First-principles data

Within r2SCAN meta-GGA, Nb4C2SbS [P-6m2] is found to have a plasma frequency of 4.57 eV, a rms Fermi velocity of 5.20 ×10⁵ m/s, a resistivity times mean free path of 13.2 ×10⁻¹⁶ Ω m², a lowest plasma frequency of 3.79 eV, a highest plasma frequency of 4.92 eV and a resistivity times mean free path along best axis of 12.0 ×10⁻¹⁶ Ω m².
Within r2SCAN meta-GGA, ScHf2Fe [Cmcm, no. 63] is found to have a plasma frequency of 2.16 eV, a rms Fermi velocity of 1.98 ×10⁵ m/s, a resistivity times mean free path of 22.6 ×10⁻¹⁶ Ω m², a lowest plasma frequency of 1.35 eV, a highest plasma frequency of 3.18 eV and a resistivity times mean free path along best axis of 11.2 ×10⁻¹⁶ Ω m².
Within r2SCAN meta-GGA, Zr2TiNiPd3As4 [Pm, no. 6] is found to have a plasma frequency of 0.95 eV, a rms Fermi velocity of 1.81 ×10⁵ m/s, a resistivity times mean free path of 109 ×10⁻¹⁶ Ω m², a lowest plasma frequency of 0.74 eV, a highest plasma frequency of 1.06 eV and a resistivity times mean free path along best axis of 83.1 ×10⁻¹⁶ Ω m².
ZrVMn4 [R3m, no. 160] was studied in r2SCAN meta-GGA, where its plasma frequency equals 3.23 eV, its rms Fermi velocity equals 2.84 ×10⁵ m/s, its resistivity times mean free path equals 14.2 ×10⁻¹⁶ Ω m², its lowest plasma frequency equals 3.05 eV, its highest plasma frequency equals 3.56 eV and its resistivity times mean free path along best axis equals 11.9 ×10⁻¹⁶ Ω m².
Within r2SCAN+U, Mg6CrVO8 [P4/mmm, no. 123] is found to have a plasma frequency of 1.67 eV, a rms Fermi velocity of 4.01 ×10⁵ m/s, a resistivity times mean free path of 71.0 ×10⁻¹⁶ Ω m², a lowest plasma frequency of 0.21 eV, a highest plasma frequency of 2.04 eV and a resistivity times mean free path along best axis of 47.6 ×10⁻¹⁶ Ω m².
Ca2RhPt3Sb4 [P-4m2, no. 115] was studied in r2SCAN meta-GGA, where its plasma frequency equals 3.91 eV, its rms Fermi velocity equals 4.72 ×10⁵ m/s, its resistivity times mean free path equals 16.9 ×10⁻¹⁶ Ω m², its lowest plasma frequency equals 3.07 eV, its highest plasma frequency equals 4.27 eV and its resistivity times mean free path along best axis equals 13.6 ×10⁻¹⁶ Ω m².
Within r2SCAN meta-GGA, La6RuZn5 [Immm, no. 71] is found to have a plasma frequency of 3.01 eV, a rms Fermi velocity of 3.50 ×10⁵ m/s, a resistivity times mean free path of 20.3 ×10⁻¹⁶ Ω m², a lowest plasma frequency of 2.81 eV, a highest plasma frequency of 3.33 eV and a resistivity times mean free path along best axis of 16.7 ×10⁻¹⁶ Ω m².
Within r2SCAN meta-GGA, TiRe [Pm-3m] is found to have a plasma frequency of 7.79 eV, a rms Fermi velocity of 6.99 ×10⁵ m/s and a resistivity times mean free path of 6.28 ×10⁻¹⁶ Ω m².
RaAgAmS3 [C2/m, no. 12] was studied in r2SCAN+rVV10, where its plasma frequency equals 1.08 eV, its rms Fermi velocity equals 1.80 ×10⁵ m/s, its resistivity times mean free path equals 81.1 ×10⁻¹⁶ Ω m², its lowest plasma frequency equals 0.39 eV, its highest plasma frequency equals 1.62 eV and its resistivity times mean free path along best axis equals 37.7 ×10⁻¹⁶ Ω m².
ordered TaW0.8Mo0.2 [P4/mmm, no. 123] was studied in r2SCAN meta-GGA, where its plasma frequency equals 7.34 eV, its rms Fermi velocity equals 6.65 ×10⁵ m/s, its resistivity times mean free path equals 7.02 ×10⁻¹⁶ Ω m², its lowest plasma frequency equals 6.56 eV, its highest plasma frequency equals 7.70 eV and its resistivity times mean free path along best axis equals 6.36 ×10⁻¹⁶ Ω m².
TiV2Ir [F-43m, no. 216] was studied in r2SCAN meta-GGA, where its plasma frequency equals 4.18 eV, its rms Fermi velocity equals 4.11 ×10⁵ m/s, its resistivity times mean free path equals 12.3 ×10⁻¹⁶ Ω m² and its spin polarisation of current equals -64 %.
Within r2SCAN meta-GGA, SrRh2Ga2B [P4/mmm, no. 123] is found to have a plasma frequency of 3.40 eV, a rms Fermi velocity of 3.77 ×10⁵ m/s, a resistivity times mean free path of 19.5 ×10⁻¹⁶ Ω m², a lowest plasma frequency of 3.15 eV, a highest plasma frequency of 3.52 eV and a resistivity times mean free path along best axis of 16.8 ×10⁻¹⁶ Ω m².
YPd2Au3 [Imm2] was studied in r2SCAN meta-GGA, where its plasma frequency equals 3.60 eV, its rms Fermi velocity equals 6.62 ×10⁵ m/s, its resistivity times mean free path equals 25.7 ×10⁻¹⁶ Ω m², its lowest plasma frequency equals 3.17 eV, its highest plasma frequency equals 3.98 eV and its resistivity times mean free path along best axis equals 21.6 ×10⁻¹⁶ Ω m².
Y3Mg3Zn8 [Immm, no. 71] was studied in r2SCAN meta-GGA, where its plasma frequency equals 4.01 eV, its rms Fermi velocity equals 4.90 ×10⁵ m/s, its resistivity times mean free path equals 16.3 ×10⁻¹⁶ Ω m², its lowest plasma frequency equals 3.34 eV, its highest plasma frequency equals 5.00 eV and its resistivity times mean free path along best axis equals 11.4 ×10⁻¹⁶ Ω m².
Within r2SCAN meta-GGA, Sc4FeRu [P4/mmm] is found to have a plasma frequency of 1.94 eV, a rms Fermi velocity of 2.19 ×10⁵ m/s, a resistivity times mean free path of 33.5 ×10⁻¹⁶ Ω m², a lowest plasma frequency of 1.33 eV, a highest plasma frequency of 2.18 eV and a resistivity times mean free path along best axis of 27.5 ×10⁻¹⁶ Ω m².
LaRh2GaGe [I4mm, no. 107] was studied in r2SCAN meta-GGA, where its plasma frequency equals 4.31 eV, its rms Fermi velocity equals 4.96 ×10⁵ m/s, its resistivity times mean free path equals 15.3 ×10⁻¹⁶ Ω m², its lowest plasma frequency equals 3.35 eV, its highest plasma frequency equals 5.77 eV and its resistivity times mean free path along best axis equals 9.08 ×10⁻¹⁶ Ω m².
Within r2SCAN meta-GGA, MoRhPt6 [C2/m, no. 12] is found to have a plasma frequency of 3.49 eV, a rms Fermi velocity of 3.07 ×10⁵ m/s, a resistivity times mean free path of 13.7 ×10⁻¹⁶ Ω m², a lowest plasma frequency of 3.29 eV, a highest plasma frequency of 3.68 eV and a resistivity times mean free path along best axis of 11.8 ×10⁻¹⁶ Ω m².
CaSc3 [P-6m2, no. 187] was studied in r2SCAN meta-GGA, where its plasma frequency equals 1.70 eV, its rms Fermi velocity equals 2.06 ×10⁵ m/s, its resistivity times mean free path equals 37.7 ×10⁻¹⁶ Ω m², its lowest plasma frequency equals 0.78 eV, its highest plasma frequency equals 2.01 eV and its resistivity times mean free path along best axis equals 27.8 ×10⁻¹⁶ Ω m².
CaZn2Ga6 [P4/mmm, no. 123] was studied in r2SCAN meta-GGA, where its plasma frequency equals 7.15 eV, its rms Fermi velocity equals 9.23 ×10⁵ m/s, its resistivity times mean free path equals 9.53 ×10⁻¹⁶ Ω m², its lowest plasma frequency equals 5.11 eV, its highest plasma frequency equals 7.98 eV and its resistivity times mean free path along best axis equals 7.86 ×10⁻¹⁶ Ω m².
NiCuP [F-43m] was studied in r2SCAN meta-GGA, where its plasma frequency equals 7.43 eV, its rms Fermi velocity equals 6.96 ×10⁵ m/s and its resistivity times mean free path equals 6.27 ×10⁻¹⁶ Ω m².
Within r2SCAN meta-GGA, TaNiIrGa [I-4m2] is found to have a plasma frequency of 1.48 eV, a rms Fermi velocity of 3.30 ×10⁵ m/s, a resistivity times mean free path of 83.0 ×10⁻¹⁶ Ω m², a lowest plasma frequency of 1.10 eV, a highest plasma frequency of 2.04 eV and a resistivity times mean free path along best axis of 49.9 ×10⁻¹⁶ Ω m².
Within r2SCAN meta-GGA, Cu2Zn7Ga2 [C2/m, no. 12] is found to have a plasma frequency of 6.99 eV, a rms Fermi velocity of 10.4 ×10⁵ m/s, a resistivity times mean free path of 11.2 ×10⁻¹⁶ Ω m², a lowest plasma frequency of 6.11 eV, a highest plasma frequency of 7.70 eV and a resistivity times mean free path along best axis of 9.35 ×10⁻¹⁶ Ω m².
Within r2SCAN meta-GGA, Ti2PtAl [F-43m, no. 216] is found to have a plasma frequency of 1.08 eV, a rms Fermi velocity of 2.27 ×10⁵ m/s, a resistivity times mean free path of 98.2 ×10⁻¹⁶ Ω m² and a spin polarisation of current of 100 %.
Pd5AgGa3 [P63/mcm, no. 193] was studied in r2SCAN meta-GGA, where its plasma frequency equals 5.16 eV, its rms Fermi velocity equals 6.78 ×10⁵ m/s, its resistivity times mean free path equals 13.4 ×10⁻¹⁶ Ω m², its lowest plasma frequency equals 4.78 eV, its highest plasma frequency equals 5.34 eV and its resistivity times mean free path along best axis equals 12.9 ×10⁻¹⁶ Ω m².